{"formula": "adsorbate-free Si(001)-(2x1)", "case": "band of the antisymmetric Si-H stretch of SiH3 bonded to Ge (2 modes per cell) at the reacting site after the step SiH4(g) → SiH3* + H* (at neighbouring atoms of two dimers in one row (bare Si and bare Ge)), 2.4 nm² cell", "xc": "PBEsol", "remark": "the product may have lower forms", "mean harmonic wavenumber weighted by IR intensity [1/cm]": 2161}
{"formula": "amorphous SiO2 slab bearing 4.1 OH per square nanometer of surface", "case": "band of the bend of OH bonded to Si (the lower in wavenumber of 2 such; one mode per cell) at the reacting site before the step O-H* + O-Hf(C5H5)(NMe2)2* → (O)2Hf(C5H5)(NMe2)* + HNMe2 (earlier: HfCp(NMe2)3 binds at O-H and loses NMe2 as HNMe2), 1.5 nm² cell", "xc": "PBEsol", "remark": "such values missed their lab check in r2SCAN+rVV10; one small patch, and a learned potential made the glass", "vibrational frequency in the harmonic approximation [1/cm]": 1070}